DFT results

1T-VS2 in P-3m1, dilute O solute on S's site by r2SCAN+rVV10 -> solution energy at the solubility limit 0.49 eV, solute-induced volume change -4.6 Å³ per solute atom
Ag2CaGe2 in I4/mmm, #139, Sb as a dilute alloying solute by DFT-r2SCAN (remark: it replaces Ge) -> solution energy at the solubility limit 0.53 eV, solute-induced volume change 12.4 Å³ per solute atom